crystal & space group & case & functional & remark & result \\
\hline
ordered PtGe$_{0.25}$Si$_{0.75}$ & Pm & - & PBE & - & formation energy per atom -0.59 eV/atom \\
Ga2AlN3 & P63mc & - & PBEsol & - & formation energy per atom -0.92 eV/atom \\
VMoN$_{2}$ & P$\bar{3}$m1 & ordered P$\bar{3}$m1 structure with 12% unlike-atom pairs & PBE & doubtful: it includes the strain energy of another functional's geometry & E$_{rel}$ (reference: P3m1 ordering, 12% unlike pairs) 1.684 meV/atom \\
Ca$_{3}$MnO$_{4}$ & C2/m & - & LDA+U & - & largest local spin magnetic moment μ$_{spin}$ 4.576 Bohr magnetons \\
CdSnSiGeO$_{7}$ & P1 & +2.4% uniaxial strain parallel to [010] & HSE06@PBE & - & calculated bandgap 4.07 eV \\
Hg2CrO4 & I4/mmm & - & PBE & - & formation energy per atom -0.75 eV/atom \\
Sn2Si & P3m1 & - & PBEsol & - & lowest zone-centre optic mode frequency (negative when imaginary) 34.88 cm⁻¹ \\
V$_{4}$AlSe$_{8}$ & F$\bar{4}$3m & - & PBE & - & atomic volume 20.6 A^3/atom \\
ordered ZnS$_{0.5}$Se$_{0.5}$ & F$\bar{4}$3m & - & PBEsol & doubtful: it includes the strain energy of another functional's geometry & formation energy per atom -0.72 eV/atom \\
PtNiCu$_{2}$Al$_{4}$ & Pmm2 & - & PET-OMat-S (machine-learned potential) & - & bulk modulus K 141 GPa \\
PdCo$_{2}$ & I4/mcm & - & MACE-MPA-0 (machine-learned potential) & - & formation energy per atom 0.42 eV/atom \\
MnZnAsF & P3m1 & at 6 gigapascals & HSEsol & - & magnetic moment 1.23 μB/atom \\